First-principles data

r2SCAN run on largely disordered HfPb/amorphous Al2O3 stack, with 7 interfacial O atoms per nm² (remark: a learned potential made the glass) finished: work function Φ of the detached electrode = 4.338 eV
r2SCAN run on Zr in place of Ti at the interface of C49-TiSi2(021) on Si(110), 1.19×10¹⁴ per cm² (remark: an idealized interface; this method failed its lab check) finished: n-SBH shift relative to the undoped interface = -0.02 eV
r²SCAN+rVV10 with HSE06 band edges run on tetragonal Ir3Si (101) contact to hexagonal CdBr2 (0001) [4H polytype] (remark: this method failed a lab check: a barrier's change between two metals on one substrate) finished: Schottky barrier Φn = 0.42 eV, Schottky barrier Φp = 3.47 eV
r²SCAN+rVV10 with HSE06 band edges run on tetragonal MnO2 (101) on top of rhombohedral NiTiO3 (0001) finished: valence band offset ΔEv (positive if lower in NiTiO3) = -0.42 eV, conduction band offset ΔEc (positive if lower in NiTiO3) = -2.81 eV